DFT results

We ran r2SCAN on r2SCAN+rVV10 geometries on a C atom (in C4H10Al; bonded to 3 H and C; one of 2 alike) of reacted AlEt3 (split into C4H10Al (on O) and C2H5 (on Si)) on CH3-functionalized a-SiO2 with 4.1 Si-CH3 sites per nm² (coverage 0.69 per nm²) (remark: one small patch, and a learned potential made the glass; other products may be lower) and found that its Bader effective charge of carbon in the ground state is 0.01 e, its atoms-in-molecules (AIM) charge on C with the core vacancy present and its charge counted is -1.08 e, its increase in the adsorbate's Bader electron population with the core hole (an overestimate of the charge transfer) is 0.09 and its range (max − min) of C 1s shifts over like atoms in the initial-state approximation is 0.08 eV.